Simulation summary

the gas-phase ligand exchange Sn(N(CH3)2)4 + Zn(C2H5)2 → Sn(N(CH3)2)3(C2H5) + Zn(N(CH3)2)(C2H5) | ωB97M-V//ωB97X-D3(BJ) (remark: not checked against measurements) | Δ_rH(298 K) -20.3 kJ mol⁻¹ | free enthalpy of reaction Δ_rG at 100 °C and 1 bar -30.8 kJ mol⁻¹ | free enthalpy of reaction Δ_rG at 200 °C and 1 bar -33.4 kJ mol⁻¹ | free enthalpy of reaction Δ_rG at 300 °C and 1 bar -36.0 kJ mol⁻¹ | free enthalpy of reaction Δ_rG at 400 °C and 1 bar -38.6 kJ mol⁻¹
gas-phase protolysis SiH3N(CH3)2 + CH3C(O)OH → SiH2(N(CH3)2)(OC(CH3)(O)) + H2 | CCSD(T)//ωB97X-D3(BJ) | Δ_rH(298 K) -102.7 kJ mol⁻¹
the gas-phase protolysis ScBr3 + H2O2 → Sc(OOH)Br2 + HBr | PBE0-D3(BJ)//ωB97X-D3(BJ) (remark: the same calculation in ωB97M-V missed its lab check on transition metals' reaction enthalpies) | Δ_rH(298 K) -11.6 kJ mol⁻¹
ligand-exchange pathway from WH2F4 + BH3 to WH3F3 + BH2F in the gas phase | CCSD(T)//ωB97X-D3(BJ) (remark: not checked against measurements) | Δ_rH(298 K) -71.4 kJ mol⁻¹
gas-phase proton-transfer reaction MoI4 + CH3OH → Mo(CH3O)I3 + HI | r²SCAN-D4//ωB97X-D3(BJ) (remark: the same calculation in ωB97M-V missed its lab check on transition metals' reaction enthalpies) | Δ_rH(298 K) 20.2 kJ mol⁻¹
gas-phase reaction Hf(MeCp)2(CH3)2 + Si(OH)2(OSiH3)2 → Hf(OSi(OH)(OSiH3)2)(MeCp)2(CH3) + CH4, second reactant: a molecular model of a geminal silanol; surface modeled: silica | PW6B95-D3(BJ)//ωB97X-D3(BJ) (remark: not checked against measurements) | Δ_rH(298 K) -222.2 kJ mol⁻¹
gas-phase proton-transfer reaction SiH3OCH3 + H2 → SiH4 + CH3OH | r²SCAN-D4//ωB97X-D3(BJ) | Δ_rH(298 K) 79.1 kJ mol⁻¹
the gas-phase abstraction MoO2(acac)2 + CH3 → MoO2(CH3C(O)CHC(CH2)O)(acac) + CH4, acac: acetylacetonate | ωB97M-V//ωB97X-D3(BJ) (remark: this method missed its lab check on transition metals' reaction enthalpies) | Δ_rH(298 K) -50.2 kJ mol⁻¹ | free enthalpy of reaction Δ_rG at 100 °C and 1 bar -49.0 kJ mol⁻¹ | free enthalpy of reaction Δ_rG at 200 °C and 1 bar -48.5 kJ mol⁻¹ | free enthalpy of reaction Δ_rG at 300 °C and 1 bar -47.9 kJ mol⁻¹ | free enthalpy of reaction Δ_rG at 400 °C and 1 bar -47.2 kJ mol⁻¹
protolytic cleavage of a ligand from HfCl4 by (CH3)3CNH2 yielding Hf((CH3)3CNH)Cl3 and HCl in the gas phase | CCSD(T)//ωB97X-D3(BJ) (remark: the same calculation in ωB97M-V missed its lab check on transition metals' reaction enthalpies) | Δ_rH(298 K) 56.3 kJ mol⁻¹
gas-phase reaction Mo(MeCp)(CO)2(NO) + Si(NH2)4 → Mo(NHSi(NH2)3)(CO)2(NO) + MeCpH, second reactant: a molecular model of an amino group; surface modeled: silicon nitride; MeCpH: 1-methylcyclopentadiene | r²SCAN-D4//ωB97X-D3(BJ) (remark: not checked against measurements; the new group bends back onto the metal, which a surface may not allow) | Δ_rH(298 K) 93.9 kJ mol⁻¹